DFT results

Calculations on an O atom (bonded to 1 In, 1 Ga and 1 Zn at 1.85 to 2.13 Å) in low-density non-crystalline InGaZnO$_4$ (mass density 4.75 g/cm³) (non-defective cell, melt-quench realization 6) with HSE06 on r²SCAN geometries (remark: such values missed their lab check; a learned potential made the glass; the sign means little, as η is near 1) yield a ¹⁷O NMR quadrupolar coupling parameter C_Q of 5.32 MHz.